Calculated properties

We ran GFN1-xTB (tight binding) on ordered In0.25Ga0.75P (Pm) (6 GPa) and found that its mean atomic volume is 22 Å^3/atom.
When BiIn6Pt3 (Cm) is calculated with r2SCAN, the mean atomic volume is 24 Å^3/atom.